Q: What does CCSD(T)//ωB97X-D3(BJ) give for the gas-phase dissociative electron attachment e⁻ + In(allyl)Me → InMe⁻ + allyl (remark: not checked against measurements)?
A: The thermodynamic energy threshold E_thr at 0 K is 0.35 eV.